Simulation summary

rVV10 run on Ge₂SbSe₃ (space group P1̄, triclinic), neutral antimony self-interstitial (Sbᵢ), 36-atom cell, μ_i = μ_i(pure element) finished: ΔE_f = 0.86 eV
PET-OMat-S (machine-learned potential) run on GaInS₃ (space group P6₁, hexagonal) finished: formation energy from the elements = -0.64 eV atom⁻¹
hybrid DFT (HSE06) run on BaPt₂Sc₂ (space group I4/mmm, tetragonal), titanium at the scandium position (Ti_Sc), on 1 of 10 sublattice sites (remark: doubtful: the average over energy may be far from the value at the Fermi level itself, and can even change the other way) finished: N(E) within ~0.4 eV of E_F = 0.694 states/eV per atom
SCAN+rVV10 run on PtS₃Se₇Sn₄ (space group Cm, monoclinic) (remark: doubtful: it includes the strain energy of another functional's geometry) finished: formation energy from the elements = -0.42 eV atom⁻¹
DFT-PBEsol run on BaO₈V₃ (space group P2₁/m, monoclinic), potassium at the barium position (K_Ba), on 1 of 4 sublattice sites finished: substitutional energy = 2.75 eV
DFT (r2SCAN) run on Cd₂SeTe₇Zn₆ (space group Pmm2, orthorhombic) finished: formation energy from the elements = -0.56 eV atom⁻¹
DFT-PBEsol run on Fe3Ni20B6 (space group Fm-3m) finished: a = 10.33 Å; vs measured: a = 10.501 Å (Cr23C6 type)
DFT-PBEsol run on Cd₂Pb₄SnTe₇ (space group Cm, monoclinic), gallium at the lead position (Ga_Pb) (site 2 of 4), on 1 of 12 sublattice sites finished: a = 7.689 Å, unit-cell parameter b = 4.433 Å, lattice parameter c = 25.37 Å, doped-site bond distance d_avg, averaged over the 6 nearest neighbours = 3.016 Å, volumetric strain based on volume per atom = -1.408 %
vdW-DF run on GaPd₂RhSc₄ (space group R3̄m, rhombohedral), indium at the gallium position (In_Ga), on 1 of 4 sublattice sites (remark: doubtful: it includes the strain energy of another functional's geometry) finished: substitutional energy = 0.57 eV
hybrid DFT (HSE06) run on AsBa₂Mg₂OP (space group Cmcm, orthorhombic) finished: theoretical density = 4.600 g/cc, ⟨d_NN⟩ = 2.535 Å, a = 6.187 Å, unit-cell parameter b = 16.79 Å, lattice parameter c = 6.187 Å, average distance between As and its 8 nearest neighbours = 3.048 Å
PET-OMat-S (machine-learned potential) run on Ba₄CuIrZn₂ (space group P6̄m2, hexagonal) finished: formation energy from the elements = -0.20 eV atom⁻¹
optPBE-vdW run on NbO₈TiW₂, (010) slab, slab thickness of about 10 Å, indexed in the ordered cell, O atoms nearest the surface replaced with S finished: N(E) within ~0.2 eV of E_F = 0.499 states/eV per atom